First-principles data

| Compound | Case | Functional | Mean distance from B to 3 N neighbours (for the defect's B with the shorter distance to its nearest N) [Å] | Mean distance from B to 3 N neighbours (for the defect's B with the longer distance to its nearest N) [Å] |
|---|---|---|---|---|
| AlN | B dopant on an Al site neighboring a B dopant on an Al site, charge +1, C1 symmetry | PBEsol at r2SCAN's lattice | 1.524 | 1.622 |